Simulation summary

formula; space group; method; total magnetic moment per atom [μB per atom]
Nb2Sn; I4/mmm; DFT-r2SCAN; 0.00
monoclinic Cs1 In1 S4 Si1; C2, no. 5; r²SCAN+rVV10; 0.00
rhombohedral C1 Cl1 La2; R-3m, no. 166; DFT-r2SCAN; 0.00
tetragonal Br7 Cs3 Sn2; I4/mmm, no. 139; r²SCAN+rVV10; 0.00
orthorhombic gold(I) bromide (AuBr); Cmme, no. 67; vdW-DF-cx; 0.00
monoclinic Br2 Cl2 Cu3 Rb1; C2, no. 5; r²SCAN+rVV10; 0.00
cubic ytterbium(II) chloride (YbCl2); Fm-3m, no. 225; r²SCAN+rVV10; 0.00
cubic sodium thiophosphate; -; DFT-PBEsol; 0.00
cubic Ga1 Ir2 Li1; Fm-3m, no. 225; DFT-PBE; 0.00
rhombohedral F3 O3 Rb3 W1; R3, no. 146; DFT-r2SCAN; 0.00
orthorhombic Cd1 Li4 P2; Pmm2, no. 25; r²SCAN+rVV10; 0.00
hexagonal Cd1 Ga4 Li1; P-6m2, no. 187; DFT-r2SCAN; 0.00
Y3AlBr3; Pm-3m; DFT-r2SCAN; 0.00
tetragonal scandium oxyiodide (ScOI); P4/nmm, no. 129; r²SCAN+rVV10; 0.00
orthorhombic Li1 Pa3 S8; Amm2, no. 38; r²SCAN+rVV10; 0.00
hexagonal K1 Nb3 S6; P6_322, no. 182; DFT-r2SCAN; 0.07
rhombohedral As1 Li1 Te2; R-3m, no. 166; HSE06+D3; 0.00
tetragonal Al2 Mg1 Ru1; P4/mmm, no. 123; DFT-r2SCAN; 0.00
orthorhombic I1 O5 Pa1; P2_12_12_1, no. 19; DFT-r2SCAN; 0.00
orthorhombic copper gallium telluride (CuGaTe2); C222, no. 21; r²SCAN+rVV10; 0.00
cubic Li1 Ru1 Sc1 Sn1; F-43m, no. 216; DFT-PBE; 0.00
YHfTaO6; P21/c; DFT-HSE06; 0.00
WAsSe; C2/m; DFT-r2SCAN; 0.00
orthorhombic boron thiophosphate (BPS4); I222, no. 23; HSE06+D3; 0.00
orthorhombic P1 Tc1; Pnma, no. 62; DFT-r2SCAN; 0.00
cubic Ir1 Rh1 Y2; Fm-3m, no. 225; DFT-PBEsol; 0.00
monoclinic Ge4 Mg2 P9 Zn3; C2, no. 5; DFT-r2SCAN; 0.00
tetragonal Ga1 Na1 S2; I4/mcm, no. 140; r²SCAN+rVV10; 0.00
LaRh5Pd2In9; Amm2; DFT-r2SCAN; 0.00
RuSbS; P21/c; DFT-r2SCAN; 0.00
monoclinic I2 K1 Na1 O6; P2_1/c, no. 14; DFT-r2SCAN; 0.00
monoclinic B2 Rb2 Se7; C2/c, no. 15; r²SCAN+rVV10; 0.00